1. Cu_4 on bare Ge(100)-p(2×2) featuring buckled surface dimers, no passivation, lowest form found, unreacted with the surface: HSE06+D3(BJ)//r2SCAN+rVV10 (remark: the same calculation in r2SCAN+rVV10 missed its lab check; includes a change of depth between the clusters) energy cost of dividing into two surface-bound clusters with 2 and 2 atoms -0.21 eV
2. a 4-atom Nb cluster on monolayer MoSe2, lowest form found, unreacted with the surface: r2SCAN+rVV10 (remark: this method missed its lab check; rests on an intact structure that is metastable against reacting with the surface) energy cost of dividing into two surface-bound clusters with 2 and 2 atoms 4.30 eV